Calculated properties

A (001)-oriented slab of Al2Cu2Pt (~13 Å thick ({110} of the parent tetragonal lattice), outermost Cu replaced by Co) was studied in GGA-PBE, where its vacuum work function equals 4.17 eV.
Within GGA-PBEsol, the (10-10) surface plane of MgZn2-type Mg2Ba (17.0 Å slab) is found to have a vacuum work function of 2.46 eV.
A 2D slab of VMn2SbTe5 (space group No. 156) (number of layers: 2) was studied in PBE+D3(BJ) (remark: doubtful), where its vacuum work function equals 4.98 eV.
Within GGA-PBE, the (100) surface of PtNiSi2 (space group Pmn21) (3.5 Å film) is found to have a vacuum work function of 4.69 eV.
Within GGA-PBEsol, the (010) surface plane of Sn8CuAu (space group No. 21) (17.4 Å slab) is found to have a vacuum work function of 4.05 eV.
The (010) surface plane of WPSb (space group No. 36) (12.1 Å slab) was studied in GGA-PBEsol, where its vacuum work function equals 4.69 eV.
Within DFT-LDA, a (001)-oriented slab of TiGe2 (roughly 11 Å in thickness, outermost Ti sites occupied by Si) is found to have a vacuum work function of 4.84 eV.
Within r²SCAN, a bismuth substitutional on selenium (BiSe) (next to 2 Ta and 1 Zr) in a sheet of TaZrHfSe6 (1 out of 18) (remark: doubtful) is found to have a vacuum work function of 4.89 eV.
Within optB88-vdW, the (111) surface plane of MgLa3 (space group No. 221) (14.5 Å slab) is found to have a vacuum work function of 2.51 eV.
Within PBE+D3(BJ), a sheet of Cd2PCl (space group P3m1) (3 layers) (remark: doubtful) is found to have a vacuum work function of 4.58 eV.
Within GGA-PBEsol, the (100) surface plane of Al2NiNb (space group No. 119) (5.7 Å slab) is found to have a vacuum work function of 4.30 eV.
Within GGA-PBEsol, the (010) surface plane of NbTiHfN3 (space group No. 44) (6.5 Å slab) is found to have a vacuum work function of 2.63 eV.
Within DFT-LDA, a gallium substitutional on niobium (GaNb) in a sheet of MoNbSe4 (dopant: Ga, 25%) is found to have a vacuum work function of 5.60 eV.
Within r²SCAN, a (110) film of RuAl (about 11 Å thick) is found to have a vacuum work function of 4.76 eV.
The (001) surface plane of Ni4Pd (space group No. 12) (10.6 Å slab) was studied in GGA-PBEsol, where its vacuum work function equals 4.75 eV.
The (010) surface plane of orthorhombic WP2 (11.2 Å slab) was studied in GGA-PBE, where its vacuum work function equals 4.90 eV.